Computed values

Within r2SCAN ΔSCF on r2SCAN+rVV10 geometries, an O atom (in ClHOSn; bonded to H and Sn, and to Zn of the surface; donating an H bond to O) of the adsorbed product of the step O-SnCl3* + H2O → O-SnCl2(OH)* + HCl (earlier: SnCl4 binds at O-H and loses Cl as HCl) on hydroxylated wurtzite ZnO(0001) (5.6 bridging OH/nm²) (adsorbate coverage of 0.92 per nm²) (remark: its lab check passed, but had no case like this; the slab has an unscreened polarization field; the slab's own field lowers the top's lines by roughly 0.2 eV against the substrate's; the product may have lower forms) is found to have an O 1s binding energy (referenced to the vacuum level of the adsorbate-free surface, calibrated to one measured line) of 534.44 eV, an O 1s CLS relative to the substrate component of 1.16 eV and an initial-state O 1s chemical shift referenced to the substrate signal of 0.23 eV.